Simulation summary

LDA gives Al2S3 [Cmc2_1] a formation enthalpy of -1.24 eV/atom. When Al2S3 (P61) is measured, the formation enthalpy is -172.9 kcal/mol (298 K, combustion microbomb calorimetry).
r2SCAN predicts that a neutral yttrium vacancy defect (VY) (site 4 of 4) in Y5Ga3 [C2/m] (32-atom supercell) has a DOS within ~0.4 eV of E_F of 0.859 states/eV per atom.
HSE06 gives the Sc6ReO12(10-11) surface [R-3] (film thickness 11.7 Å) a largest single-site spin moment (m_max) of 0.488 μB.
PBEsol gives HfAu5 [Cmmm] a formation enthalpy of -0.28 eV/atom.
PET-OMat-S (machine-learned potential) predicts that BaCaFeN2 [C2/m] (remark: not the ground state; without LO-TO splitting) has a highest phonon wavenumber at q = 0 (without LO–TO splitting) of 630 cm⁻¹.
HSE06 predicts that the LiBa2RuO6(110) surface [Fm-3m] (film thickness 11.3 Å) has a net spin moment of 0.10 μ_B/atom.
HSE12s+SOC predicts that a nanosheet of CoI3 [R-3] (3L) has a conduction band minimum below the vacuum level of 4.19 eV.
r2SCAN gives a neutral F vacancy (site 3 of 3) in CaCoF5 [C2/c] (28-atom cell) (remark: not the ground state) a displacement d_max of the most displaced host atom of 0.405 Å.
MACE-MPA-0 (machine-learned potential) gives neutral antisite tantalum on the vanadium sublattice (Ta_V) (5-fold site) in Ta3V7Ge6 [P-62m] (32 atoms per supercell, pure elements as reference) a formation enthalpy of -0.22 eV.
PBEsol predicts that a neutral Ni vacancy (8-fold site) in YNi4Ga6 [P-6m2] (33-atom cell) has a DOS within ~0.4 eV of E_F of 0.395 states/eV per atom.
optB88-vdW predicts that the Ir2Ni8Zn(100) surface [C2/m] (film thickness 12.2 Å) has an E_vac − E_F of 4.77 eV.
r2SCAN predicts that Fe substituting for Ti in beta-Ti3Au [Pm-3n] (1 in 24) (remark: doubtful: the cells may be in different spin or electronic states, so their differences needn't come from the stated change) has an energy of substitution of 0.52 eV.
vdW-DF3-opt1 gives a neutral Al interstitial in Pd5Al3 [P63/mcm] (32-atom cell) (remark: doubtful: the average over energy may be far from the value at the Fermi level itself, and can even change the other way) a DOS within ~0.4 eV of E_F of 0.293 states/eV per atom.
HSE06 gives the (10-10) surface of Cs2InBiI6 [R-3] (10.2 Å film) a calculated VBM–CBM gap of 1.63 eV.
r2SCAN gives M′-SmTaO4 a largest single-site spin moment (m_max) of 4.921 μB.
rVV10 predicts that a sheet of In2S2Se [R-3m] (2 layers) (remark: doubtful: the cells may differ in a second way, such as a distortion that only some of them made, so their differences needn't come from the stated change) has a calculated VBM–CBM gap of 0.71 eV.